formula; system; method; remark; Hubbard U of the defect level, U_eff, with q = 0 as the middle charge state [eV]
C on Si's site near the interface of SiO2 on the polar faces of 4H-SiC; 1.3 Å into the amorphous SiO2 from interface 2, the C face, (000-1), of 4H-SiC against SiO2, at a site bonded to 4 O; r²SCAN; "one site in one model; involves a charge that breaks a bond of the interface's own; the same calculation in HSE06 missed its lab check"; 2.05